Computed values

We ran DFT (r2SCAN) on an iron-for-gallium substitution in MAX-phase Ti<sub>2</sub>GaC (1 in 8) and found that its DOS within ~0.4 eV of E<sub>F</sub> is 0.445 states/eV per atom, its spin polarization ratio near the Fermi energy is -0.07 % and its largest single-site spin moment (m<sub>max</sub>) is 2.849 Bohr magnetons.

We ran AM05 on Mg3Pd2Ag3 in P-62m and found that its DOS within ~0.4 eV of E<sub>F</sub> is 0.329 states/eV per atom.

We ran r2SCAN-L on Co<sub>9</sub>B<sub>2</sub>CSn<sub>3</sub> in P-3m1 and found that its DOS within ~0.4 eV of E<sub>F</sub> is 0.818 states/eV per atom.

We ran AM05 on Y<sub>3</sub>CoTe in P2<sub>1</sub>/m and found that its DOS within ~0.4 eV of E<sub>F</sub> is 0.963 states/eV per atom.

When Hf<sub>3</sub>Fe<sub>2</sub>In<sub>3</sub> in P31m is calculated with TM, the DOS within ~0.4 eV of E<sub>F</sub> is 0.763 states/eV per atom.

We ran DFT (r2SCAN) on TiAgZnIn in P4mm and found that its DOS within ~0.4 eV of E<sub>F</sub> is 0.543 states/eV per atom.

When ordered Sn<sub>0.125</sub>Ge<sub>0.625</sub>Si<sub>0.25</sub> in P3m1 is calculated with DFT (PBEsol), the DOS within ~0.4 eV of E<sub>F</sub> is 0.135 states/eV per atom.

When a palladium-for-calcium substitution in CaCu<sub>2</sub>O<sub>3</sub> in Pmmn (1 in 8) is calculated with DFT (PBEsol), the DOS within ~0.4 eV of E<sub>F</sub> is 0.334 states/eV per atom.

We ran DFT (PBEsol) on a niobium-for-scandium substitution in Sc<sub>2</sub>Zn<sub>3</sub>In<sub>3</sub> in Pmmm (25% Nb) and found that its DOS within ~0.4 eV of E<sub>F</sub> is 0.372 states/eV per atom.

We ran DFT (r2SCAN) on a lithium-for-gold substitution (site 4 of 5) in Mg<sub>3</sub>Au<sub>12</sub>In in P4/mmm (1 in 24) and found that its DOS within ~0.4 eV of E<sub>F</sub> is 0.300 states/eV per atom.

We ran rev-vdW-DF2 on a bismuth-for-sulfur substitution (site 2 of 3) in PdNb<sub>2</sub>S<sub>6</sub> in C2/m (1 in 18) and found that its DOS within ~0.4 eV of E<sub>F</sub> is 0.278 states/eV per atom.

We ran hybrid DFT (HSE06) on ordered AlP<sub>0.5</sub>As<sub>0.5</sub> in P-1 and found that its DOS within ~0.4 eV of E<sub>F</sub> is 0.140 states/eV per atom.

When a neutral Cu vacancy in Ti2MnRh2CuGa2 in P-4m2 (32-atom cell) is calculated with r2SCAN+rVV10, the DOS within ~0.4 eV of E<sub>F</sub> is 0.395 states/eV per atom.

We ran LAK on Pd<sub>6</sub>Ag<sub>2</sub>B in Fm-3m (remark: doubtful) and found that its DOS within ~0.4 eV of E<sub>F</sub> is 0.387 states/eV per atom.

When Pt<sub>2</sub>AuPd<sub>5</sub> in I4/mmm is calculated with DFT (r2SCAN), the DOS within ~0.4 eV of E<sub>F</sub> is 1.419 states/eV per atom.

We ran BEEF-vdW on a neutral molybdenum antisite on the selenium site in NbMoSeTe<sub>3</sub> in P3m1 (24-atom cell) and found that its DOS within ~0.4 eV of E<sub>F</sub> is 0.255 states/eV per atom, its total magnetic moment per cell is 0.001 Bohr magnetons and its largest single-site spin moment (m<sub>max</sub>) is 0.000 Bohr magnetons.